Computed values

r2SCAN run on KLuP2S6 [P-1, no. 2] finished: E_form = -1.09 eV atom⁻¹
r2SCAN run on Na2MnN2 [Ibam] finished: E_form = -0.38 eV atom⁻¹
r2SCAN+rVV10 run on La2AgGeSe5 [Cmc21] finished: E_form = -1.37 eV atom⁻¹
r2SCAN run on orthorhombic SBTi finished: E_form = -2.53 eV atom⁻¹
r2SCAN+rVV10 run on TlAgHfSe3 [P21/m, no. 11] finished: E_form = -0.94 eV atom⁻¹
r2SCAN+rVV10 run on CmH2Br [R-3m, no. 166] finished: E_form = -1.16 eV atom⁻¹
r2SCAN run on MgAg4Bi [F-43m, no. 216] finished: E_form = -0.01 eV atom⁻¹
r2SCAN+U run on Sr2Fe(CO3)F5 [P21/c] finished: E_form = -3.04 eV atom⁻¹
r2SCAN+U run on Sr2VO(PO4)2 [Cc] finished: E_form = -3.00 eV atom⁻¹
r2SCAN run on Y3Mg3Co [Fd-3m, no. 227] finished: E_form = -0.07 eV atom⁻¹
r2SCAN+rVV10 run on BaSrSnBr6 [P42nm, no. 102] finished: E_form = -1.84 eV atom⁻¹
r2SCAN+rVV10 run on Sr2PtCl8 [C2/m] finished: E_form = -1.85 eV atom⁻¹
r2SCAN run on BaCo2Al5 [Immm, no. 71] finished: E_form = -0.30 eV atom⁻¹
r2SCAN run on YAuS2 [Pnma, no. 62] finished: E_form = -1.51 eV atom⁻¹
r2SCAN run on YMn6Co6 [Immm, no. 71] finished: E_form = -0.08 eV atom⁻¹
r2SCAN run on Zr2N [R-3m] finished: E_form = -1.30 eV atom⁻¹